First-principles data

a-Ga-Zn-O (Ga:Zn = 1:1) containing an O_i defect, at a site where it rests at charge 0 as a peroxide ion, with O bonded to Zn at 1.96 Å, Zn at 2.07 Å, and O bonded to Zn at 2.03 Å, Zn at 2.16 Å, Zn at 2.19 Å, Zn at 2.42 Å, Fermi level at the conduction band minimum, against ½O2 | HISS (remark: a learned potential made the glass; not checked against measurements, and a related check on crystals missed; one site in one model; may include the glass's own relaxation) | defect formation energy, q = 0 0.69 eV | defect formation energy, q = -2 -3.09 eV